K2TlInO4 [P2/m], Zn substituting for In, 1 in 4 by r²SCAN+rVV10 -> total magnetic moment per cell 1 μB, maximum atom-resolved spin moment 0.188 μB
Ga1 In5 S2 Se4 [P3m1], substitutional Cl impurity at the S site (Cl<sub>S</sub>) (site 2 of 2), on 1 of 6 sublattice sites by HSE06+D3(BJ) (remark: doubtful) -> total magnetic moment per cell 0.500 μB, maximum atom-resolved spin moment 0.033 μB
Ba1 Se4 Sr1 Ti1 [P2<sub>1</sub>/m], substitutional Nb impurity at the Ti site (Nb<sub>Ti</sub>), on 1 of 4 sublattice sites by r²SCAN -> total magnetic moment per cell 1 μB, maximum atom-resolved spin moment 0.597 μB
Au2 Cs3 I1 [P4/mmm], substitutional Zn impurity at the Au site (Zn<sub>Au</sub>), doped with 25% zinc by AM05 (remark: doubtful) -> total magnetic moment per cell 0.216 μB, maximum atom-resolved spin moment 0.011 μB
C8 Si7 Ti1 [P3m1], substitutional N impurity at the C site (N<sub>C</sub>) (site 4 of 8), doped with 12.5% nitrogen by MN15-L -> total magnetic moment per cell 1 μB, maximum atom-resolved spin moment 0.266 μB
rhombohedral perovskite potassium niobium oxide, substitutional Pb impurity at the Nb site (Pb<sub>Nb</sub>), on 1 of 7 sublattice sites by r²SCAN -> total magnetic moment per cell 1 μB, maximum atom-resolved spin moment 0.089 μB
Ba3 Bi2 Fe1 O9 [P-3m1], neutral O monovacancy (V<sub>O</sub>) (next to 2 Bi), cell size N<sub>atoms</sub> = 30 by HSE12s -> total magnetic moment per cell 8.444 μB, maximum atom-resolved spin moment 4.187 μB
zinc aluminum telluride [P-42m], substitutional Ni impurity at the Al site (Ni<sub>Al</sub>), on 1 of 8 sublattice sites by r²SCAN -> total magnetic moment per cell 3 μB, maximum atom-resolved spin moment 1.307 μB
Al5 As6 Ga2 P1 [Cm], neutral Al monovacancy (V<sub>Al</sub>) (site 4 of 5), cell size N<sub>atoms</sub> = 28 by TASK (remark: doubtful: the moment doesn't fit the electron count, so bands are partly filled on this k-mesh) -> total magnetic moment per cell 0.832 μB, maximum atom-resolved spin moment 0.178 μB
CsKCd2Sb2 [P-3m1], neutral Sb vacancy, 24-atom cell by GGA-PBEsol (remark: doubtful) -> total magnetic moment per cell 0.333 μB, maximum atom-resolved spin moment 0.023 μB
A-type lanthana, substitutional Pb impurity at the La site (Pb<sub>La</sub>), on 1 of 18 sublattice sites by TASK -> total magnetic moment per cell 1 μB, maximum atom-resolved spin moment 0.202 μB
Cd4HgZn2S7 [Cm], Sb substituting for S (site 3 of 7), 1 in 21 by r²SCAN -> total magnetic moment per cell 1 μB, maximum atom-resolved spin moment 0.269 μB
Si7 Sn5 [Pmm2], neutral Si monovacancy (V<sub>Si</sub>) (site 3 of 7), cell size N<sub>atoms</sub> = 24 by rev-vdW-DF2 -> total magnetic moment per cell 0.002 μB, maximum atom-resolved spin moment 0.000 μB
Al3 Ga5 N4 P4 [R3m], substitutional C impurity at the N site (C<sub>N</sub>) (site 2 of 4), on 1 of 12 sublattice sites by r²SCAN (remark: doubtful) -> total magnetic moment per cell 0.263 μB, maximum atom-resolved spin moment 0.044 μB
Al3B3P4As2 [P3m1], neutral As vacancy (4-fold site), 48-atom cell by PBE0 -> total magnetic moment per cell 1 μB, maximum atom-resolved spin moment 0.346 μB
HfSnS4 [C2/m], As substituting for S (next to 2 Hf and 1 Sn), 1 in 24 by rVV10 (remark: doubtful: the moment doesn't fit the electron count, so bands are partly filled on this k-mesh) -> total magnetic moment per cell 1.223 μB, maximum atom-resolved spin moment 0.454 μB